{"compound": "thermal ALD of WSi2 on the Si-terminated (112) face of WSi2 in its tetragonal structure (W(CO)6 pulse, then SiCl4 pulse, then H2 pulse)", "system": "doses: 10 Pa for 2 s then 100 Pa for 10 s then 100 Pa for 10 s, with 5 s purges", "method": "a mean-field microkinetic model on r²SCAN+rVV10//rev-vdW-DF2 (worse than guessing on published processes)", "remark": "this model missed its lab check; growth from the precursor alone may be false; the model has no sink for the precursor's carbon, so any that stays limits growth; unlimited, CVD-like growth from an endless supply of gas, off the film's composition, with solid C favoured", "net growth per cycle of silicon at a deposition temperature of 400 °C [atoms/nm²]": 0.019, "net growth per cycle of tungsten at a deposition temperature of 400 °C [atoms/nm²]": 17}
{"compound": "CpTa(CO)4/SiH3Cl thermal ALD process for TaSi2 on Si-terminated TaSi2(10-12)", "system": "doses: 10 Pa for 2 s then 100 Pa for 10 s, with 5 s purges", "method": "a mean-field microkinetic model on r²SCAN+rVV10//rev-vdW-DF2 (worse than guessing on published processes)", "remark": "this model missed its lab check; the model has no sink for the precursor's carbon, so any that stays limits growth; saturation is unsure, as dense layers rebuild the surface; no growth of TaSi2, with solid SiC favoured; that may be false, as this functional puts deposition too far uphill", "net growth per cycle of silicon at a deposition temperature of 100 °C [atoms/nm²]": 0.00, "net growth per cycle of tantalum at a deposition temperature of 100 °C [atoms/nm²]": 0.00, "net growth per cycle of silicon at a deposition temperature of 200 °C [atoms/nm²]": 0.00, "net growth per cycle of tantalum at a deposition temperature of 200 °C [atoms/nm²]": 0.00, "net growth per cycle of silicon at a deposition temperature of 300 °C [atoms/nm²]": 0.00, "net growth per cycle of tantalum at a deposition temperature of 300 °C [atoms/nm²]": 0.00}